Calculated properties

Q: What does HSE06+SOC give for electrons in the conduction band of Zn₃Te₂Se (Cc)?
A: The Seebeck coefficient at 300 K (doping 1e+18 per cm³) is -230 μV/K, the Seebeck coefficient at 300 K (doping 1e+19 per cm³) is -80 μV/K and the Seebeck coefficient at 300 K (doping 1e+20 per cm³) is -22 μV/K.

Q: What does r²SCAN+SOC give for electrons in the conduction band of RhScZnO₄ (Imma)?
A: The Seebeck coefficient at 300 K (doping 1e+18 per cm³) is -430 μV/K, the Seebeck coefficient at 300 K (doping 1e+19 per cm³) is -238 μV/K, the Seebeck coefficient at 300 K (doping 1e+20 per cm³) is -83 μV/K and the Seebeck coefficient at 300 K (doping 1e+21 per cm³) is -56 μV/K.

Q: What does r²SCAN+SOC give for mobile holes (h⁺) in cubic V₂ZrO₇ (Pa3̄) (remark: The holes are so heavy that they may hop rather than move in bands, which the calculation assumes)?
A: The Seebeck coefficient at 300 K (doping 1e+18 per cm³) is 779 μV/K, the Seebeck coefficient at 300 K (doping 1e+19 per cm³) is 581 μV/K, the Seebeck coefficient at 300 K (doping 1e+20 per cm³) is 382 μV/K and the Seebeck coefficient at 300 K (doping 1e+21 per cm³) is 181 μV/K.

Task: estimate the r²SCAN+SOC result for mobile holes (h⁺) in SnPtSe₄ (P2/m) (remark: The undoped crystal's own electrons and holes change the coefficient by 10 μV/K or more up to 10¹⁸ per cm³ at 600 K and up to 10¹⁹ at 900 K, and the second set's often at heavier doping and lower temperature too. Those values hang on the gap, and on giving electrons and holes the same relaxation time. r2SCAN usually makes a gap too narrow. HSE06 gives these bands a gap of 0.86 eV).
Answer: Seebeck coefficient at 300 K (doping 1e+18 per cm³) 446 μV/K, Seebeck coefficient at 300 K (doping 1e+19 per cm³) 252 μV/K, Seebeck coefficient at 300 K (doping 1e+20 per cm³) 94 μV/K and Seebeck coefficient at 300 K (doping 1e+21 per cm³) 25 μV/K